{"formula": "monoclinic Ba3CeTh2N6", "sg": "C2/m, No. 12", "xc": "DFT-HSE06", "calculated Eg [eV]": 1.04}
{"formula": "CaY6Se8", "sg": "Fm-3m", "xc": "r2SCAN+rVV10", "real part of the dielectric function at 633 nm": 0.03, "imaginary relative permittivity (2nk) at 633 nm": 1.4}